C₁₈H₁₂O₁₄Yb₂ (P-1) by r2SCAN+rVV10 shifted to the HSE06 gap -> index of refraction at 31° to the b-axis for a wavelength of 589 nm 1.59, refractive index n at 30° from [100] (λ = 589 nm) 1.63, RI at 589 nm (46° from the c axis) 1.75
NaAsO3NH3 (P63) by r2SCAN shifted to the HSE06 gap -> ordinary refractive index at 589 nm 1.67, n (E ∥ c, λ = 589 nm) 1.59
Mg₂TaNi₃Bi₃ (Cc) by r2SCAN shifted to the HSE06 gap+SOC -> real part of the refractive index for E ∥ b at 589 nm 4.12, RI at 589 nm (45° from the c axis) 4.29, refractive index n at 26° from [100] (λ = 589 nm) 4.18
CuSe4S2Br2 (P-1) by r2SCAN+rVV10 shifted to the HSE06 gap -> refractive index n at 13° from [100] (λ = 589 nm) 2.35, index of refraction at 15° to the b-axis for a wavelength of 589 nm 2.81, RI at 589 nm (29° from the c axis) 3.40